Computed values

Task: estimate the r2SCAN+rVV10 result for La8Sn3Sb3 (space group C2, No. 5).
Answer: atomic volume 33.0 Å³/atom